First-principles data

Formula	Space group	Case	Functional	Remark	Result
dimolybdenum carbide	Pbcn	bound B–vacancy pair, with the vacancy on the C site,	r²SCAN	not checked against measurements	common logarithm of the vacancy content per matrix atom that puts half of the B in B–vacancy complexes at 100 °C -24.0; common logarithm of the vacancy content per matrix atom that puts half of the B in B–vacancy complexes at 400 °C -13.5; common logarithm of the vacancy content per matrix atom that puts half of the B in B–vacancy complexes at 800 °C -8.6
CH₃CH₂O adsorbed on Rh(111) precovered with 2.5 Me-amd per nm²	-	1.57 nm² cell, Me-amd: N,N'-dimethylacetamidinate	optB88-vdW//rev-vdW-DF2	the same calculation in rev-vdW-DF2 missed its lab check on clean surfaces; the clean surface's cell may differ in width	change in adsorption energy relative to the clean surface (positive = weaker binding) -0.01 eV
rutile SnO2	P42/mnm	N on O's site next to N on O's site, charge +2, spin 1, about C1 symmetry, nucleus: N with 1 N at 1.28 Å and 3 Sn at 2.24 to 2.41 Å, part of the defect, 1.28 Å from the atom with the most spin	PBEsol on HSE06 geometries	-	isotropic hyperfine parameter A_iso of ¹⁴N 5.93 MHz; axial part b of the ¹⁴N hyperfine interaction (A∥ = a_iso + 2b) 10.2 MHz; ¹⁴N quadrupole coupling constant e²qQ/h 1.04 MHz; ∫(ρ↑ − ρ↓) dV over the atom's Voronoi cell 0.697 electrons
In-Ga-Zn oxide (amorphous, 2:1:3 metal atomic ratio)	-	O atom (of a hydroxyl; neighbours Zn at 2.07 Å (which has 5 O), In at 2.23 Å (6 O), In at 2.30 Å (6 O); H at 0.986 Å; 0.99 Å from the defect) at interstitial H (charge +1; as a hydroxyl; nearest metals In at 2.3 Å, Zn at 2.5 Å, In at 2.6 Å, Zn at 3.0 Å and In at 3.1 Å), 1 eV broadening applied, energy calibrant: measured ZnO peak	r2SCAN with a full core hole	such values missed their lab check; a learned potential made the glass	O K-edge absorption onset at a cross section of 0.25 Mb 533.75 eV; O K-edge XAS intensity-weighted average energy (IWAE, 528–548 eV) 539.00 eV; energy position of peak 1 of 2 in the O K-edge X-ray absorption near-edge structure 536.4 eV; position of the 2nd of 2 oxygen K-edge absorption peaks 539.1 eV